{"compound": "Mg2Rh3Si (20-25) surface", "space_group": "R-3m, No. 166", "method": "r2SCAN meta-GGA", "surface energy [J/m²]": 1.70}
{"compound": "Pr2IrSi3 (0001) surface", "space_group": "P6/mmm, No. 191", "method": "r2SCAN meta-GGA", "surface energy [J/m²]": 1.64}
{"compound": "HfZr5N6 (21-30) surface", "space_group": "P6_3/mcm, No. 193", "method": "DFT (PBEsol)", "surface energy [J/m²]": 2.43}
{"compound": "Mg4Rh3Au (01-18) surface", "space_group": "R-3m, No. 166", "method": "r2SCAN meta-GGA", "surface energy [J/m²]": 1.60}
{"compound": "LaTi2Ir2 (105) surface", "space_group": "I4/mmm, No. 139", "method": "r2SCAN meta-GGA", "surface energy [J/m²]": 1.72}
{"compound": "Ca5Al2Bi6 (120) surface", "space_group": "Pbam, No. 55", "method": "r2SCAN meta-GGA", "surface energy [J/m²]": 0.41}
{"compound": "Nb3Se4 (12-30) surface", "space_group": "P6_3/m, No. 176", "method": "r2SCAN meta-GGA", "surface energy [J/m²]": 0.75}
{"compound": "MoNiP8", "space_group": "P-31c", "system": "(11-20) surface, no spin", "method": "r2SCAN meta-GGA", "surface energy [J/m²]": 1.12}
{"compound": "ZrCoBi", "space_group": "F-43m", "system": "(100) surface, no spin", "method": "r²SCAN+rVV10", "surface energy [J/m²]": 1.97}
{"compound": "LaCo4B (10-11) surface", "space_group": "P6/mmm, No. 191", "method": "r2SCAN meta-GGA", "surface energy [J/m²]": 1.72}
{"compound": "Cu2Cd3P10", "space_group": "R3m", "system": "(0001) surface", "method": "r2SCAN meta-GGA", "remark": "may be polar", "surface energy [J/m²]": 0.67}
{"compound": "Heusler Co2MnSi (111) surface", "method": "r2SCAN meta-GGA", "surface energy [J/m²]": 2.81}
{"compound": "GaPSe2S2 (100) surface", "space_group": "P2_1/c, No. 14", "method": "r2SCAN meta-GGA", "surface energy [J/m²]": 0.04}
{"compound": "Hf2ZrN4 (131) surface", "space_group": "Cmcm, No. 63", "method": "r²SCAN+rVV10", "surface energy [J/m²]": 2.24}
{"compound": "Cu4ZrSe4", "space_group": "I-42m", "system": "(110) surface", "method": "r2SCAN meta-GGA", "surface energy [J/m²]": 0.53}
{"compound": "HfNb2C2 (10-1) surface", "space_group": "C2/c, No. 15", "method": "r2SCAN meta-GGA", "surface energy [J/m²]": 1.99}
{"compound": "Ba3(AsO4)2 (01-15) surface", "space_group": "R-3m, No. 166", "method": "r2SCAN meta-GGA", "surface energy [J/m²]": 0.65}
{"compound": "SrPd2As2", "space_group": "I4/mmm", "system": "(105) surface", "method": "r2SCAN meta-GGA", "surface energy [J/m²]": 0.72}
{"compound": "Ti6GeN", "space_group": "R-3m", "system": "(10-10) surface", "method": "r2SCAN meta-GGA", "surface energy [J/m²]": 2.28}
{"compound": "MnTe (100) surface", "space_group": "F-43m, No. 216", "method": "r2SCAN meta-GGA", "surface energy [J/m²]": 0.42}
{"compound": "ZrFe3Ge2 (0001) surface", "space_group": "P6_3/mmc, No. 194", "method": "r2SCAN meta-GGA", "surface energy [J/m²]": 1.82}
{"compound": "CeNi6Zn6 (110) surface", "space_group": "Immm, No. 71", "system": "nonmagnetic calculation", "method": "r2SCAN meta-GGA", "surface energy [J/m²]": 1.54}
{"compound": "Co3InC (110) surface", "space_group": "Pm-3m, No. 221", "method": "r2SCAN meta-GGA", "surface energy [J/m²]": 2.12}
{"compound": "RbCuO2 (110) surface", "space_group": "Cmcm, No. 63", "method": "r2SCAN meta-GGA", "surface energy [J/m²]": 0.21}
{"compound": "MgZr3Zn4 (114) surface", "space_group": "I4/mmm, No. 139", "method": "r2SCAN meta-GGA", "surface energy [J/m²]": 1.63}
{"compound": "RbMgI3", "space_group": "P63/mmc", "system": "(21-30) surface", "method": "r²SCAN+rVV10", "surface energy [J/m²]": 0.18}
{"compound": "C4N4S3 (101) surface", "space_group": "Pbcn, No. 60", "method": "r²SCAN+rVV10", "surface energy [J/m²]": 0.16}
{"compound": "PdAg4Au4 (211) surface", "space_group": "I4/mmm, No. 139", "method": "r2SCAN meta-GGA", "surface energy [J/m²]": 1.14}
{"compound": "theta-Fe3C (010) surface", "method": "r2SCAN meta-GGA", "surface energy [J/m²]": 2.14}
{"compound": "Ba2H3I", "space_group": "P-3m1", "system": "(10-12) surface", "method": "r²SCAN+rVV10", "surface energy [J/m²]": 0.51}
{"compound": "Hf4N3 (10-11) surface", "space_group": "R3m, No. 160", "method": "r2SCAN meta-GGA", "surface energy [J/m²]": 2.03}
{"compound": "P2O3F4 (111) surface", "space_group": "Cmcm, No. 63", "method": "r²SCAN+rVV10", "surface energy [J/m²]": 0.11}